alpha-aluminium oxide, niobium at the aluminum position, charge 0, spin 1, about C3 symmetry, nucleus: O with 3 Al at 1.82 to 1.97 Å and 1 Nb at 2.04 Å, 2.04 Å from the atom with the most spin, mean of 3 alike; hybrid DFT (HSE06); isotropic hyperfine parameter a for ¹⁷O: 1.49 MHz; ¹⁷O dipolar hyperfine coupling T (A∥ = a_iso + 2T): 2.10 MHz; ¹⁷O CQ: 1.98 MHz; asymmetry parameter of the electric-field-gradient (EFG) tensor: 0.80; Voronoi spin population of the atom: 0.086 electrons; l = 1 component of the spin population in the atom's PAW sphere: 0.020 electrons
baddeleyite-type hafnium dioxide, complex of niobium at the hafnium position and an interstitial hydrogen atom, charge -1, spin 1/2, about C1 symmetry, nucleus: O with 2 Hf at 2.02 to 2.11 Å and 1 Nb at 2.08 Å, 2.08 Å from the atom with the most spin; PBEsol on HSE06 geometries; isotropic hyperfine parameter a for ¹⁷O: 4.89 MHz; ¹⁷O dipolar hyperfine coupling T (A∥ = a_iso + 2T): -3.34 MHz; ¹⁷O CQ: -1.08 MHz; Voronoi spin population of the atom: 0.041 electrons
monoclinic zirconium oxide (space group P21/c, monoclinic), complex of aluminum at the zirconium position and carbon at the oxygen position, charge 0, spin 1/2, on the O site with 3 Zr at a mean 2.09 Å, about C1 symmetry, nucleus: O with 3 Zr at 2.03 to 2.17 Å, 2.98 Å from the atom with the most spin; DD-PBE0 on HSE06 geometries (remark: this charge is never the stable one); isotropic hyperfine parameter a for ¹⁷O: -7.08 MHz; ¹⁷O dipolar hyperfine coupling T (A∥ = a_iso + 2T): -2.54 MHz; ¹⁷O CQ: 0.66 MHz; Voronoi spin population of the atom: 0.020 electrons
beta-gallia (space group C2/m, monoclinic), complex of calcium at the gallium position and titanium at the gallium position, charge +1, spin 1/2, on the Ga site with 6 O at a mean 2.00 Å and the Ga site with 6 O at a mean 2.00 Å, about C1 symmetry, nucleus: O with 3 Ga at 1.86 to 1.95 Å, 2.76 Å from the atom with the most spin; DD-PBE0 on HSE06 geometries; isotropic hyperfine parameter a for ¹⁷O: -8.27 MHz; ¹⁷O dipolar hyperfine coupling T (A∥ = a_iso + 2T): -7.13 MHz; ¹⁷O CQ: 6.72 MHz; Voronoi spin population of the atom: 0.038 electrons